Calculated properties

At the r2SCAN+D3(BJ) level, MgCuAgHfTe<sub>4</sub> [I-4] shows an E<sub>form</sub> of -0.5 eV atom⁻¹.
At the HSE06 hybrid DFT level, MoBr<sub>6</sub> [R-3] (under 8 GPa pressure) shows a computed band-gap energy of 0.2 eV.
At the HSE06 hybrid DFT level, Na<sub>2</sub>ThAs<sub>2</sub> [P-3m1] (+2.4% (11-20) biaxial strain, out-of-plane dimension fixed) (remark: without LO-TO splitting) shows a highest optical phonon frequency at Γ of 186 cm-1.
According to Stillinger-Weber (force field), Zn<sub>3</sub>CdTe<sub>4</sub> [Amm2] has an atomic volume of 33 Å3/atom.
According to HSE06 hybrid DFT, Sc<sub>3</sub>AgIn<sub>2</sub> [P4/mmm] has a computed band-gap energy of 0.0 eV.
According to PET-OMat-S (machine-learned potential), MnFeAl<sub>3</sub> [Cmcm] has an atomic volume of 13 Å3/atom.
At the HSE06 hybrid DFT level, Pb<sub>4</sub>GeS<sub>3</sub>Se<sub>2</sub> [I4mm] shows an E<sub>form</sub> of -0.5 eV atom⁻¹.
At the HSE06 hybrid DFT level, Pt<sub>2</sub>AlGe [Pmc2<sub>1</sub>] shows an atomic volume of 16 Å3/atom.
According to HSE12s, Si<sub>5</sub>C<sub>2</sub>Ge<sub>3</sub> [R3m] (under 6 GPa pressure) has a computed band-gap energy of 0.0 eV.
At the r2SCAN meta-GGA level, Sr<sub>2</sub>ZrPbO<sub>6</sub> [P2<sub>1</sub>/c] shows an E<sub>form</sub> of -2.8 eV atom⁻¹.
At the DFT (PBEsol) level, TiV<sub>5</sub>Sb<sub>2</sub> [P-4m2] shows a lowest optical phonon frequency at Γ (imaginary shown as negative) of 101.2 cm-1.
At the HSE06 hybrid DFT level, HfO2 [Pca21] (+3.6% shear strain between [100] and [010]) shows a computed band-gap energy of 6.0 eV. In experiments on unstrained HfO2 (phase not stated), the band gap is 5.8 eV (approximate).
At the DFT (PBEsol) level, CuAl2Se4 [I-42m] (remark: without LO-TO splitting) shows a highest optical phonon frequency at Γ of 396 cm-1.
At the r2SCAN meta-GGA level, Mg<sub>2</sub>ZrZn<sub>6</sub> [P6/mmm] shows a density of electronic states g(E) within roughly 0.2 eV on either side of the Fermi level of 0.428 states/eV per atom.
At the HSE12s level, ZrTa<sub>3</sub>SiGe<sub>3</sub>Te<sub>4</sub> [Cm] (remark: doubtful: it includes the strain energy of another functional's geometry) shows a formation energy referenced to the I4mm phases of ZrTa<sub>3</sub>Si<sub>4</sub>Te<sub>4</sub> and ZrTa<sub>3</sub>Ge<sub>4</sub>Te<sub>4</sub> of 1.737 meV atom⁻¹.
According to PET-OMat-S (machine-learned potential), BaCaSnBi [Pmmm] has an atomic volume of 34 Å3/atom.
At the PET-OMat-S (machine-learned potential) level, W<sub>6</sub>IrAl [Pm-3] shows a bulk modulus K of 270 GPa.
According to r2SCAN+SOC, Zr<sub>2</sub>N [P4<sub>2</sub>/mnm] (fixed Ti<sub>2</sub>N cell) has a computed band-gap energy of 0.0 eV.
At the DFT (PBEsol) level, Sc<sub>3</sub>GaN [Pm-3m] (remark: without LO-TO splitting) shows a highest optical phonon frequency at Γ of 541 cm-1.
According to PET-OMat-S (machine-learned potential), Ga<sub>4</sub>As<sub>2</sub>BiP [I-4] ((110) biaxial strain, ε = +0.8%) (remark: without LO-TO splitting) has a highest optical phonon frequency at Γ of 302 cm-1.
At the PBEsol+D3(BJ) level, K<sub>2</sub>CuGaF<sub>6</sub> [C2/m] shows an atomic volume of 18 Å3/atom.
According to HSE06 hybrid DFT, Rb2KInI2Br2 [P2/m] has a computed band-gap energy of 3.7 eV.
According to MACE-MPA-0 (machine-learned potential), La<sub>4</sub>Zn<sub>2</sub>O [I4/mmm] has a lowest optical phonon frequency at Γ (imaginary shown as negative) of 55.89 cm-1.
According to SevenNet-l3i5 (machine-learned potential), Mg<sub>3</sub>ZnTi<sub>2</sub>O<sub>8</sub> [R-3m] has a lowest optical phonon frequency at Γ (imaginary shown as negative) of 127.0 cm-1.
According to DFT-LDA, Sc4P3Se [Pm-3m] has an atomic volume of 18 Å3/atom.
According to PBEsol+U+SOC, NaFeO<sub>6</sub>Cl [P312] has a net magnetic moment μ of 0.2 μB per atom.
At the HISS level, Ca2Au [Cmce] (remark: without LO-TO splitting) shows a highest optical phonon frequency at Γ of 175 cm-1.
At the HSE06 hybrid DFT level, RbCsI2O6 [Pm] shows a computed band-gap energy of 4.3 eV.
According to r2SCAN meta-GGA, Sc2Co2MnCuGe4 [C222] has a lowest optical phonon frequency at Γ (imaginary shown as negative) of 78.95 cm-1.
According to DFT (PBEsol), NiIn<sub>2</sub> [I4/mcm] has a bulk modulus K of 90 GPa.
According to WC, BeCd<sub>3</sub>Se<sub>2</sub>Te<sub>2</sub> [C2] has a computed band-gap energy of 1.0 eV.
At the HSE06 hybrid DFT level, Lu3CuO6 [P-1] (+3% uniaxial strain along [100]) shows a unit-cell edge length a of 3.577 Å, a unit cell dimension b of 5.297 Å, a c of 6.719 Å, a ρ of 9.154 g cm⁻³, an average nearest-neighbour interatomic distance of 2.005 Å and a shortest O nearest-neighbour distance of 1.823 Å.